{"compound": "O vacancy near the SiO₂/strained-Si₀.₇₅Ge₀.₂₅(001) interface, strain set by Si", "system": "depth 0.3 Å in Si₀.₇₅Ge₀.₂₅ from interface 1, 2 Si nearest neighbours", "method": "HSE06 hybrid DFT", "remark": "one site in one model", "integrated spin density in charge state 0 [μ_B]": 0.00, "smallest Si-Si interatomic distance across the vacant site (charge state 0) [Å]": 2.60}
{"compound": "O_ads on free-standing monolayer puckered GeS", "method": "HSE06 hybrid DFT", "remark": "the same atoms are lower as another defect; such sites, shapes and spins missed their lab check", "overall spin moment when the charge is +2 [μ_B]": 0.0, "d(O–Ge) to the nearest neighbour at q = +2 [Å]": 1.74, "O height above the top atomic layer in charge state +2 [Å]": 0.79, "Bader charge of the O atom in charge state +2 [e]": -1.27, "overall spin moment when the charge is +1 [μ_B]": 1, "d(O–Ge) to the nearest neighbour at q = +1 [Å]": 1.75}
{"compound": "oxygen vacancy (V_O) close to the interface between amorphous ZrO₂ and amorphous Al₂O₃", "system": "d = 0.9 Å from interface 1 into a-Al₂O₃, first shell 2 Al / 1 Zr", "method": "HSE06 hybrid DFT", "remark": "one site in one model", "integrated spin density in charge state +1 [μ_B]": 1, "shortest Al-Zr distance across the vacancy in charge state +1 [Å]": 3.60, "largest local magnetic moment by Hirshfeld analysis, on Al, charge state +1 [μ_B]": 0.52}
{"compound": "a Zn vacancy with added H near the interface of amorphous HfO2 on amorphous InGaZn4O7", "system": "2.2 Å into the amorphous InGaZn4O7 from interface 1", "method": "HSE06 hybrid DFT", "remark": "one site in one model; the passivant doesn't stay bonded at the defect; the defect moves or rebonds away from this site", "integrated spin density in charge state +2 [μ_B]": 1, "closest-neighbor bond length of the H atom, to O, charge state +2 [Å]": 0.979, "Q(H) from IAO analysis, charge state +2 [e]": 0.36, "largest local magnetic moment by Hirshfeld analysis, on O, charge state +2 [μ_B]": 0.49}
{"compound": "As on Ga's site near the interface of Al2O3 on As-terminated In0.5Ga0.5As(001)", "system": "2.2 Å into the In0.5Ga0.5As from interface 2, the lower As-terminated (001) face of In0.5Ga0.5As against Al2O3, at a site bonded to 4 As", "method": "HSE06 hybrid DFT", "remark": "one site in one model", "integrated spin density in charge state +2 [μ_B]": 0.00, "d_min of the As atom (bond to As, q = +2) [Å]": 2.406, "Q(As) from IAO analysis, charge state +2 [e]": 0.35}
{"compound": "missing silicon atom near the interface of pseudomorphic Si₀.₇₅Ge₀.₂₅ on Si(001)", "system": "0.7 Å into Si from interface 1, 4-fold Si-coordinated site", "method": "HSE06 hybrid DFT", "remark": "one site in one model", "integrated spin density in charge state +1 [μ_B]": 1, "smallest Si-Si interatomic distance across the vacant site (charge state +1) [Å]": 3.01, "largest local magnetic moment by Hirshfeld analysis, on Si, charge state +1 [μ_B]": 0.44}
{"compound": "Si dangling bond (backed by three O) with B in place of the Si near the interface of SiO2 on Si(001)", "system": "in the amorphous SiO₂, 3.1 Å away from interface 1", "method": "HSE06 hybrid DFT", "remark": "one site in one model", "integrated spin density in charge state 0 [μ_B]": 0.00, "closest-neighbor bond length of the B atom, to O, charge state 0 [Å]": 1.364, "Q(B) from IAO analysis, charge state 0 [e]": 0.73}
{"compound": "an O vacancy with added 2 H near the interface of amorphous HfO2 on amorphous InGa3Zn2O8", "system": "0.2 Å into the amorphous HfO2 from interface 1", "method": "HSE06 hybrid DFT", "remark": "one site in one model; the passivant doesn't stay bonded at the defect", "integrated spin density in charge state +4 [μ_B]": 0.00}